Calculated properties

amorphous InGaZnO4 (cooled at 270 K/ps), Zn atom (bonded to 4 O; 3.42 Å from the defect) at an O vacancy holding one H (charge -1; as H on metal; the missing O was bonded to 1 In, 1 Ga and 2 Zn; nearest metals Ga at 1.9 Å, Zn at 2.1 Å, In at 2.3 Å, Ga at 2.4 Å and Zn at 2.5 Å) | r2SCAN (remark: not checked against measurements; a learned potential made the glass; metals trap two of the electrons, and in HSE06 such forms are almost never as stable as charge +1; without the cell's charged background, about 0.2 eV higher per unit of positive charge; with the core hole its sign may differ) | Zn 1s BE shift (initial state only) vs. mean Zn BE of the defect-free film 0.36 eV | Zn 1s binding energy shift in the initial-state approximation, relative to the same atom without the defect 0.05 eV
indium zinc oxide (amorphous, 1 In per 2 Zn), Zn atom (bonded to 3 O; to 4 O without the defect; 1.74 Å from the defect) at an O vacancy (charge 0; the missing O was bonded to 1 In and 3 Zn; nearest metals In at 1.3 Å, Zn at 1.7 Å, Zn at 2.4 Å, Zn at 2.6 Å and Zn at 3.5 Å) | r2SCAN (remark: not checked against measurements; a learned potential made the glass; with the core hole its sign may differ) | Zn 1s BE shift (initial state only) vs. mean Zn BE of the defect-free film 0.94 eV | Zn 1s binding energy shift in the initial-state approximation, relative to the same atom without the defect 0.82 eV
amorphous oxide with a metal composition of In:Ga:Zn = 1:1:2, Zn atom (bonded to 4 O and 1 H; to 4 O without the defect; 1.83 Å from the defect) at interstitial H (charge -1; as H on metal; nearest metals Zn at 1.7 Å, Zn at 1.8 Å, Ga at 2.2 Å, Zn at 2.9 Å and Zn at 3.1 Å) | r2SCAN (remark: not checked against measurements; a learned potential made the glass; usually not the lowest form at this charge; includes a lasting rearrangement of the glass; without the cell's charged background, about 0.2 eV higher per unit of positive charge; with the core hole its sign may differ) | Zn 1s BE shift (initial state only) vs. mean Zn BE of the defect-free film 0.50 eV | Zn 1s binding energy shift in the initial-state approximation, relative to the same atom without the defect 0.18 eV
indium zinc oxide (amorphous, 1 In per 5 Zn), Zn atom (bonded to 3 O and 1 H; to 4 O without the defect; 1.67 Å from the defect) at interstitial H (charge -1; as H on metal; nearest metals Zn at 1.7 Å, Zn at 1.7 Å, In at 2.7 Å, In at 3.0 Å and Zn at 3.0 Å) | r2SCAN (remark: not checked against measurements; a learned potential made the glass; usually not the lowest form at this charge; without the cell's charged background, about 0.2 eV higher per unit of positive charge; with the core hole its sign may differ) | Zn 1s BE shift (initial state only) vs. mean Zn BE of the defect-free film 0.39 eV | Zn 1s binding energy shift in the initial-state approximation, relative to the same atom without the defect 0.28 eV
amorphous oxide with a metal composition of In:Ga:Zn = 5:1:6, Zn atom (bonded to 5 O; to 4 O without the defect; 3.92 Å from the defect) at interstitial H (charge -1; as a hydroxyl; nearest metals Zn at 2.4 Å, Zn at 2.5 Å, In at 2.6 Å, In at 2.6 Å and In at 3.1 Å) | r2SCAN (remark: not checked against measurements; a learned potential made the glass; it may ionize in a larger cell; metals trap two of the electrons, and in HSE06 such forms are almost never as stable as charge +1; includes a lasting rearrangement of the glass; without the cell's charged background, about 0.2 eV higher per unit of positive charge; with the core hole its sign may differ) | Zn 1s BE shift (initial state only) vs. mean Zn BE of the defect-free film -0.39 eV | Zn 1s binding energy shift in the initial-state approximation, relative to the same atom without the defect -0.18 eV
indium zinc oxide (amorphous, 1 In per 3 Zn), Zn atom (bonded to 4 O; 3.31 Å from the defect) at an O vacancy holding one H (charge -1; as H on metal; the missing O was bonded to 3 In and 1 Zn; nearest metals In at 1.7 Å, Zn at 2.0 Å, Zn at 2.2 Å, Zn at 2.7 Å and Zn at 3.0 Å) | r2SCAN (remark: not checked against measurements; a learned potential made the glass; it may ionize in a larger cell; metals trap two of the electrons, and in HSE06 such forms are almost never as stable as charge +1; without the cell's charged background, about 0.2 eV higher per unit of positive charge; with the core hole its sign may differ) | Zn 1s BE shift (initial state only) vs. mean Zn BE of the defect-free film -0.12 eV | Zn 1s binding energy shift in the initial-state approximation, relative to the same atom without the defect -0.09 eV
amorphous oxide with a metal composition of In:Ga:Zn = 2:1:1, Zn atom (bonded to 4 O; 3.60 Å from the defect) at an O vacancy (charge +2; the missing O was bonded to 1 In and 2 Ga; nearest metals In at 2.0 Å, Ga at 2.6 Å, Ga at 2.7 Å, Zn at 3.1 Å and Zn at 3.3 Å) | r2SCAN (remark: not checked against measurements; a learned potential made the glass; without the cell's charged background, about 0.2 eV higher per unit of positive charge; with the core hole its sign may differ) | Zn 1s BE shift (initial state only) vs. mean Zn BE of the defect-free film 0.11 eV | Zn 1s binding energy shift in the initial-state approximation, relative to the same atom without the defect 0.11 eV
amorphous oxide with a metal composition of In:Ga:Zn = 2:2:1, Zn atom (bonded to 4 O; 3.60 Å from the defect) at interstitial H (charge -1; as H on metal; nearest metals In at 1.7 Å, Ga at 2.5 Å, Ga at 2.6 Å, Zn at 3.2 Å and Ga at 3.3 Å) | r2SCAN (remark: not checked against measurements; a learned potential made the glass; usually not the lowest form at this charge; includes a lasting rearrangement of the glass; without the cell's charged background, about 0.2 eV higher per unit of positive charge; with the core hole its sign may differ) | Zn 1s BE shift (initial state only) vs. mean Zn BE of the defect-free film 0.38 eV | Zn 1s binding energy shift in the initial-state approximation, relative to the same atom without the defect -0.03 eV
amorphous oxide with a metal composition of In:Ga:Zn = 1:3:2, Zn atom (bonded to 4 O; 2.46 Å from the defect) at interstitial H (charge +1; as a hydroxyl; nearest metals Zn at 2.5 Å, In at 2.5 Å, Ga at 2.5 Å, Zn at 2.6 Å and In at 2.7 Å) | r2SCAN (remark: not checked against measurements; a learned potential made the glass; without the cell's charged background, about 0.2 eV higher per unit of positive charge; with the core hole its sign may differ) | Zn 1s BE shift (initial state only) vs. mean Zn BE of the defect-free film 0.60 eV | Zn 1s binding energy shift in the initial-state approximation, relative to the same atom without the defect 0.08 eV
amorphous In-Ga-Zn oxide (In:Ga:Zn = 1:1:4), Zn atom (bonded to 4 O; 2.51 Å from the defect) at interstitial H (charge -1; as H on metal; nearest metals Zn at 1.7 Å, In at 1.9 Å, Zn at 2.5 Å, In at 2.9 Å and Zn at 3.2 Å) | r2SCAN (remark: not checked against measurements; a learned potential made the glass; usually not the lowest form at this charge; without the cell's charged background, about 0.2 eV higher per unit of positive charge; with the core hole its sign may differ) | Zn 1s BE shift (initial state only) vs. mean Zn BE of the defect-free film 0.12 eV | Zn 1s binding energy shift in the initial-state approximation, relative to the same atom without the defect -0.05 eV
amorphous oxide with a metal composition of In:Ga:Zn = 1:3:6, Zn atom (neighbours O at 1.96, 1.98, 2.01 and 2.05 Å; nearest metal Zn at 3.05 Å; 2.05 Å from the defect) at an O vacancy (charge +2; the missing O was bonded to 1 Ga and 3 Zn; nearest metals Zn at 2.1 Å, Zn at 2.4 Å, Ga at 2.5 Å, Ga at 2.9 Å and Zn at 3.2 Å) | r2SCAN (remark: not checked against measurements; a learned potential made the glass; the structure isn't a minimum in HSE06; includes a lasting rearrangement of the glass; without the cell's charged background, about 0.2 eV higher per unit of positive charge; with the core hole its sign may differ) | Zn 1s BE shift (initial state only) vs. mean Zn BE of the defect-free film 0.02 eV | Zn 1s binding energy shift in the initial-state approximation, relative to the same atom without the defect -0.59 eV
amorphous In-Ga-Zn oxide (In:Ga:Zn = 2:1:3), Zn atom (neighbours O at 1.92 and 1.92 Å; H at 1.55 Å; nearest metal Zn at 2.90 Å; 1.55 Å from the defect) at an O vacancy holding two H (charge 0; as two H on metals; the missing O was bonded to 1 In and 2 Zn; nearest metals Zn at 2.2 Å, In at 2.2 Å, Zn at 2.4 Å, In at 2.9 Å and Zn at 3.2 Å) | r2SCAN (remark: not checked against measurements; a learned potential made the glass; with the core hole its sign may differ) | Zn 1s BE shift (initial state only) vs. mean Zn BE of the defect-free film 1.40 eV | Zn 1s binding energy shift in the initial-state approximation, relative to the same atom without the defect 0.46 eV